Simulation summary

We ran r2SCAN+rVV10 on Fr2CrVS4 (Fddd, no. 70) and found that its mean Bader charge (Fr) is 0.84 e, its mean Bader charge (Cr) is 1.19 e, its mean Bader charge (V) is 1.48 e and its mean Bader charge (S) is -1.09 e.

We ran r²SCAN on SrBe2F6 (C2/c) and found that its mean Bader charge (Sr) is 1.77 e, its mean Bader charge (Be) is 1.78 e and its mean Bader charge (F) is -0.89 e.

We ran r2SCAN+rVV10 on C10H13NO5 (P-1) and found that its mean Bader charge (C) is 0.41 e, its mean Bader charge (H) is 0.26 e, its mean Bader charge (O) is -1.25 e and its mean Bader charge (N) is -1.21 e.

When K3Na3CaI8 (R-3m, no. 166) is calculated with r2SCAN+rVV10, the mean Bader charge (K) is 0.82 e, the mean Bader charge (Na) is 0.87 e, the mean Bader charge (Ca) is 1.53 e and the mean Bader charge (I) is -0.83 e.

When Y4BSe2S (I-4m2, no. 119) is calculated with r²SCAN, the mean Bader charge (Y) is 1.75 e, the mean Bader charge (B) is -2.29 e, the mean Bader charge (Se) is -1.54 e and the mean Bader charge (S) is -1.61 e.

When AgHg2I5 (P1, no. 1) is calculated with r2SCAN+rVV10, the mean Bader charge (Ag) is 0.34 e, the mean Bader charge (Hg) is 0.45 e and the mean Bader charge (I) is -0.25 e.

We ran r²SCAN on Ir2Ga13 (P-1, no. 2) and found that its mean Bader charge (Ir) is -1.28 e and its mean Bader charge (Ga) is 0.20 e.

When CrNb2Te4 (C2/m, no. 12) is calculated with r²SCAN, the mean Bader charge (Cr) is 0.94 e, the mean Bader charge (Nb) is 1.05 e and the mean Bader charge (Te) is -0.76 e.